Computed values

Crystal, Symmetry, Case, Method, Remark, Result
zinc-blende gallium monophosphide, F-43m, "Ca in an interstitial position, at the energy minimum of the migration path", r²SCAN, not checked against measurements, "relaxation volume ΔV_rel of the +2 charge state, Fermi energy at the valence band edge 27.5 Å3; defect relaxation volume in charge state +2 at EF = E_CBM 21.4 Å3"
orthorhombic titanium disilicide, Fddd, "substitutional S (S_Ti) in the off-centre configuration, a < b < c axis setting", r²SCAN, "only metastable, as the same atoms are lower as a pair", relaxation volume in a 192-site supercell 9.8 Å3; minimum interatomic distance between the defect atom and Si 2.15 Å; Bader charge on the S point-defect atom -1.48 e
4H-carborundum, -, "complex of a Mg atom occupying a Si lattice site and a P atom occupying a Si lattice site, most stable configuration of each charge state", HSE, not checked against measurements, "relaxation volume ΔV_rel of the +1 charge state, Fermi energy at the valence band edge 4.7 Å3; defect relaxation volume in charge state +1 at EF = E_CBM 5.1 Å3; linear strain dependence of the formation energy under in-plane biaxial tension on (001), defect charge +1, Fermi level pinned at the valence band edge -181 meV/%; strain derivative of the defect formation energy for uniaxial stress along [100] (tensile strain positive), charge state +1, EF at the VBM, minimum over defect orientations -102 meV/%; max. dE_f/dε over orientations (uniaxial stress ∥ [100], tensile ε > 0, q = +1, EF = E_VBM) -41 meV/%"
C-type yttrium sesquioxide, -, "complex of a F atom occupying an O lattice site and a Zr atom occupying an Y lattice site, most stable configuration of each charge state", DD-r2SCAN, not checked against measurements, "relaxation volume ΔV_rel of the +1 charge state, Fermi energy at the valence band edge -2.5 Å3; defect relaxation volume in charge state +1 at EF = E_CBM 2.2 Å3"
zinc-blende gallium monoarsenide, F-43m, "complex of a Ga-site vacancy and H in an interstitial position, most stable configuration of each charge state", HSE, the spin is unsure, "relaxation volume ΔV_rel of the 0 charge state -4.9 Å3; biaxial strain coefficient of the formation energy, (001) plane, tensile strain positive, charge state q = 0 25 meV/%; strain derivative of the defect formation energy for uniaxial stress along [110] (tensile strain positive), charge state 0, minimum over defect orientations -5 meV/%; strain derivative of the defect formation energy for uniaxial stress along [110] (tensile strain positive), charge state 0, maximum over defect orientations 30 meV/%"
ferroelectric orthorhombic hafnium(IV) oxide, -, "complex of a La atom occupying a Hf lattice site and a Ta atom occupying a Hf lattice site, most stable configuration of each charge state", HSE, not checked against measurements, "relaxation volume ΔV_rel of the -1 charge state, Fermi energy at the valence band edge 12.9 Å3; defect relaxation volume in charge state -1 at EF = E_CBM 11.5 Å3"
diamond cubic Si, Fd-3m, "Se on Si's site next to interstitial Cl, in its lowest form at each charge", r²SCAN, -, "relaxation volume ΔV_rel of the +1 charge state, Fermi energy at the valence band edge 24.1 Å3; defect relaxation volume in charge state +1 at EF = E_CBM 21.3 Å3; minimum dE_f/dε over defect orientations for biaxial tensile strain in the (001) plane, q = +1, EF at the VBM -205 meV/%; biaxial strain coefficient of the defect formation energy ((001) plane, tensile positive), highest value over all orientations, charge state +1, Fermi energy at the valence-band edge -175 meV/%; strain derivative of the defect formation energy for uniaxial stress along [110] (tensile strain positive), charge state +1, EF at the VBM, minimum over defect orientations -210 meV/%; max. dE_f/dε over orientations (uniaxial stress ∥ [110], tensile ε > 0, q = +1, EF = E_VBM) 18 meV/%"
α-Al2O3, R-3c, "Mg on Al's site next to a vacancy of Al, in its lowest form at each charge", DD-r2SCAN, the spin is unsure; not checked against measurements, "relaxation volume ΔV_rel of the -1 charge state, Fermi energy at the valence band edge 6.1 Å3; defect relaxation volume in charge state -1 at EF = E_CBM -1.9 Å3"
cassiterite (tin(IV) oxide), -, "complex of an Al atom occupying a Sn lattice site and a Sb atom occupying a Sn lattice site, most stable configuration of each charge state", HSEsol, not checked against measurements, "relaxation volume ΔV_rel of the +1 charge state, Fermi energy at the valence band edge -9.6 Å3; defect relaxation volume in charge state +1 at EF = E_CBM -1.1 Å3"
bixbyite diindium trioxide, Ia-3, "complex of a Mg atom occupying an In lattice site and a Sn atom occupying an In lattice site, most stable configuration of each charge state", DD-r2SCAN, not checked against measurements, "relaxation volume ΔV_rel of the +1 charge state, Fermi energy at the valence band edge -5.4 Å3; defect relaxation volume in charge state +1 at EF = E_CBM 0.3 Å3"
bcc elemental tantalum, -, substitutional Sn atom, GGA-PBEsol, this method missed its lab check, V_rel 3.0 Å3; slope of the defect formation energy versus biaxial strain in the (110) plane (tensile positive) -37 meV/%; strain derivative of the defect formation energy under uniaxial tension along [100] -10 meV/%
zircon-type hafnium(IV) silicate, -, "complex of a F atom occupying an O lattice site and a Ti atom occupying a Hf lattice site, most stable configuration of each charge state", r²SCAN, not checked against measurements, "relaxation volume ΔV_rel of the +1 charge state, Fermi energy at the valence band edge -5.3 Å3; defect relaxation volume in charge state +1 at EF = E_CBM -1.3 Å3; linear strain dependence of the formation energy under in-plane biaxial tension on (001), defect charge +1, Fermi level pinned at the valence band edge 140 meV/%; strain derivative of the defect formation energy for uniaxial stress along [100] (tensile strain positive), charge state +1, EF at the VBM, minimum over defect orientations 37 meV/%; max. dE_f/dε over orientations (uniaxial stress ∥ [100], tensile ε > 0, q = +1, EF = E_VBM) 97 meV/%"